Simulation summary

Within DFT-PBEsol, the band of the bend of OH bonded to Hf and Si (one mode per cell) at the reacting site after the step O-HfBr3* + H2O → O-HfBr2(OH)* + HBr (earlier: HfBr4 binds at O-H and loses Br as HBr) on hydroxylated α-cristobalite SiO2(101) (single silanols, 4.9 OH/nm²) (simulation cell of 1.6 nm²) (remark: not checked against measurements; the product may have lower forms) is found to have an out-of-plane IR intensity per cell of 99 km/mol.